Simulation summary

r2SCAN with HSE06 band edges gives interstitial Au in MgO (space group Fm-3m) (in the growth that favours it most, with chemical potentials relative to the elements of 0 eV for Au) (remark: a lower state may be missing; not checked against measurements) a defect formation energy of the +1 charge state for E_F at the valence band edge of 7.38 eV, a defect formation energy of the 0 charge state for E_F at the valence band edge of 12.57 eV, a defect formation energy of the -1 charge state for E_F at the valence band edge of 17.80 eV and an energy of defect formation with the Fermi level at the gap centre of 10.65 eV.

r2SCAN with HSE06 band edges gives a Mg interstitial (Mg(i)) in anatase TiO2 (best-case growth conditions for incorporation, μ_Mg = -2.3 eV with the elemental standard state as zero) (remark: a lower state may be missing; not checked against measurements) a defect formation energy of the +2 charge state for E_F at the valence band edge of -6.14 eV and an energy of defect formation with the Fermi level at the gap centre of -2.51 eV.

r2SCAN with HSE06 band edges predicts that Ta at the La position (Ta(La)) in hexagonal La2O3 (space group P-3m1) (best-case growth conditions for incorporation, μ_Ta = 0 eV and μ_La = -1.69 eV with the elemental standard states as zero) (remark: not checked against measurements) has a defect formation energy of the +2 charge state for E_F at the valence band edge of -5.89 eV, a defect formation energy of the +1 charge state for E_F at the valence band edge of -1.67 eV, a defect formation energy of the 0 charge state for E_F at the valence band edge of 2.65 eV, a defect formation energy of the -1 charge state for E_F at the valence band edge of 7.32 eV, a defect formation energy of the -2 charge state for E_F at the valence band edge of 11.87 eV and a defect formation energy of the -3 charge state for E_F at the valence band edge of 16.62 eV.

HSE06 gives Si at the Se position (Si(Se)) in wurtzite CdSe (space group P63mc) (using elemental reference phases for the atomic chemical potentials) (remark: not checked against measurements) a defect formation energy of the -1 charge state for E_F at the valence band edge of 5.54 eV.

r2SCAN+rVV10 with HSE06 band edges gives a H interstitial (H(i)) in cristobalite-like GeSe2 (space group I-42d) (best-case growth conditions for incorporation, μ_H = -0.71 eV with the elemental standard state as zero) (remark: not checked against measurements) a defect formation energy of the +1 charge state for E_F at the valence band edge of 0.33 eV, a defect formation energy of the -1 charge state for E_F at the valence band edge of 3.23 eV and an energy of defect formation with the Fermi level at the gap centre of 1.51 eV.

r2SCAN with HSE06 band edges predicts that W on Al's site in ScAl7N8 (space group Cm) (an ordered alloy, on the 2a site with 4 N neighbours at a mean 1.91 Å, in the growth that favours it most, with chemical potentials relative to the elements of 0 eV for W and -2.23 eV for Al) (remark: the host itself is unstable; the chemical potentials are unsure; not checked against measurements) has a defect formation energy of the +2 charge state for E_F at the valence band edge of -2.88 eV, a defect formation energy of the +1 charge state for E_F at the valence band edge of -0.30 eV, a defect formation energy of the 0 charge state for E_F at the valence band edge of 3.42 eV, a defect formation energy of the -1 charge state for E_F at the valence band edge of 7.92 eV, a defect formation energy of the -2 charge state for E_F at the valence band edge of 12.78 eV and an energy of defect formation with the Fermi level at the gap centre of 2.37 eV.

r2SCAN with HSE06 band edges predicts that an Al interstitial (Al(i)) in zinc-blende GaAs (best-case growth conditions for incorporation, μ_Al = -0.34 eV with the elemental standard state as zero) (remark: a lower state may be missing; an unsure finite-size correction; not checked against measurements) has a defect formation energy of the +3 charge state for E_F at the valence band edge of 1.72 eV.

HSE06 gives K on Si's site in 4H-SiC (space group P63mc) (on the 2a site with 4 C neighbours at a mean 1.88 Å, with the pure elements as reservoirs) (remark: not checked against measurements) a defect formation energy of the -3 charge state for E_F at the valence band edge of 16.17 eV.

r2SCAN with HSE06 band edges predicts that La on Ba's site in tetragonal BaTiO3 (space group P4mm) (in the growth that favours it most, with chemical potentials relative to the elements of -2.74 eV for La and -1.7 eV for Ba) (remark: the perfect host is probably unstable at 0 K; not checked against measurements) has a defect formation energy of the +1 charge state for E_F at the valence band edge of -3.24 eV and an energy of defect formation with the Fermi level at the gap centre of -1.58 eV.

r2SCAN with HSE06 band edges gives P at the In position (P(In)) in rhombohedral ZnInGaO4 (space group R3m) (best-case growth conditions for incorporation, μ_P = -1.35 eV and μ_In = -0.02 eV with the elemental standard states as zero) (remark: not checked against measurements) a defect formation energy of the +2 charge state for E_F at the valence band edge of -1.92 eV and an energy of defect formation with the Fermi level at the gap centre of 1.11 eV.

r2SCAN with HSE06 band edges gives a F interstitial (F(i)) in zinc-blende GaP (space group F-43m) (best-case growth conditions for incorporation, μ_F = -3.53 eV with the elemental standard state as zero) (remark: a lower state may be missing; not checked against measurements) a defect formation energy of the +1 charge state for E_F at the valence band edge of 1.64 eV, a defect formation energy of the -1 charge state for E_F at the valence band edge of 2.65 eV and an energy of defect formation with the Fermi level at the gap centre of 1.52 eV.

r2SCAN with HSE06 band edges predicts that a C interstitial (C(i)) in zinc-blende AlAs (best-case growth conditions for incorporation, μ_C = 0 eV with the elemental standard state as zero) (remark: a lower state may be missing; not checked against measurements) has a defect formation energy of the +2 charge state for E_F at the valence band edge of 3.88 eV, a defect formation energy of the +1 charge state for E_F at the valence band edge of 3.86 eV, a defect formation energy of the 0 charge state for E_F at the valence band edge of 4.45 eV, a defect formation energy of the -1 charge state for E_F at the valence band edge of 6.00 eV, a defect formation energy of the -2 charge state for E_F at the valence band edge of 7.75 eV and an energy of defect formation with the Fermi level at the gap centre of 4.45 eV.